Formula; System; Functional; Remark; Ground-state IAO charge of Hf [e]
m-phase HfO2(001) on an amorphous SiO2 layer; "Hf atom (bonded to 6 O at 2.00 to 2.25 Å; 2.3 Å from the defect's centre; 4.0 Å into the monoclinic HfO2 from the interface) at an O vacancy (charge +2; 5.9 Å into the monoclinic HfO2 from the interface) in a stack"; HSE06; one small model of the interface; 1.55